Calculated properties

r²SCAN run on tetragonal Zr8Rh (I4/mmm) finished: width of the hyperbolic frequency range = 0.00 eV, avg. Im ε_inter for λ from 800 to 2500 nm = 54
r²SCAN run on trigonal CaYNi2P2 (P-3m1) finished: V_zz(Ca) = -1.31 ×10²¹ V/m², Ca-site field-gradient asymmetry parameter = 0.00, Ca quadrupolar coupling constant C_Q (absolute value) = 1.29 MHz, frequency of the uppermost Ca NQR line = 0.277 MHz, V_zz(Y) = -2.02 ×10²¹ V/m², Y-site field-gradient asymmetry parameter = 0.00
r2SCAN+U run on triclinic KNp2Cl8 (P-1) finished: E_f = -2.24 eV atom⁻¹
r²SCAN run on Ir3PtGe4 (Pm) finished: Re ε_r at 633 nm wavelength = 11, ε″(633 nm) = 17
r²SCAN run on hexagonal MgNi2Zn3 (P6/mmm) finished: CIELAB lightness L* = 77, a* value = -1, colour coordinate b* = 0.00, CIE 1976 a,b chroma = 1
r²SCAN run on monoclinic PrSbO4 (P2_1/c) finished: O 2p orbital occupancy per atom = 5.0, centre of gravity of the occupied O 2p states with respect to the top of the valence band = -1.82 eV
r²SCAN run on orthorhombic Mg3Ir4Sn (Pmmm) finished: G = 95.1 GPa, elastic modulus = 241 GPa, transverse contraction ratio = 0.27, mass per unit volume = 13.1 g/cm3, modulus of hydrostatic compression = 174 GPa, universal elastic anisotropy (A_U) = 0.25
r²SCAN run on orthorhombic Ca2MgIr2Al (Ibam) finished: Mg quadrupolar coupling constant C_Q (absolute value) = 1.38 MHz, frequency of the uppermost Mg NQR line = 0.375 MHz, V_zz(Al) = -0.63 ×10²¹ V/m², Al-site field-gradient asymmetry parameter = 0.47, Al quadrupolar coupling constant C_Q (absolute value) = 2.23 MHz, frequency of the uppermost Al NQR line = 0.643 MHz
r²SCAN run on rhombohedral Sc8GeP3Te4 (R-3m) finished: wavelength at the reflectance minimum = 460 nm, reflectance at the dip minimum = 33 %
r²SCAN run on cubic ZrTiW4 (F-43m) finished: calculated bandgap energy = 0.00 eV
HSE run on monoclinic Na2Sc2NpSe6 (C2/m) finished: calculated bandgap energy = 2.27 eV
r²SCAN run on trigonal LaInGa (P3m1) finished: imaginary part of the dielectric constant due to interband transitions at 0.5 eV = 14, imaginary part of the dielectric constant due to interband transitions at 0.75 eV = 18, imaginary part of the dielectric constant due to interband transitions at 1 eV = 23, imaginary part of the dielectric constant due to interband transitions at 1.25 eV = 29, imaginary part of the dielectric constant due to interband transitions at 1.5 eV = 18, imaginary part of the dielectric constant due to interband transitions at 2 eV = 15
r²SCAN run on orthorhombic V3Rh2Pt (Imma) finished: G = 115 GPa, elastic modulus = 295 GPa, transverse contraction ratio = 0.28, mass per unit volume = 11.2 g/cm3, modulus of hydrostatic compression = 226 GPa, universal elastic anisotropy (A_U) = 1.2
HSE run on TlLuP2S6 (P21) finished: calculated bandgap energy = 3.09 eV
r2SCAN+rVV10 run on trigonal Cs3Rb(SeO3)2 (P-3m1) finished: E_f = -1.65 eV atom⁻¹
r2SCAN+U run on triclinic Na4MnSbO6 (P1) finished: ΔE_hull = 6 meV per atom, mass per unit volume = 4.41 g/cm3, ΔE_f with SOC = -1.943 eV atom⁻¹